{"formula": "Hf2Te", "sg": "C2/m", "xc": "r²SCAN", "volume per atom [Å^3/atom]": 26.3}
{"formula": "InYTlKSe4", "sg": "P2/m, No. 10", "xc": "r²SCAN", "volume per atom [Å^3/atom]": 28.5}
{"formula": "CdCuGeO4", "sg": "P4122, No. 91", "xc": "r2SCANh", "net magnetic moment μ [Bohr magnetons per atom]": 0.00}
{"formula": "rock-salt YN", "sg": "Fm-3m", "xc": "HSE06", "net magnetic moment μ [Bohr magnetons per atom]": 0.00}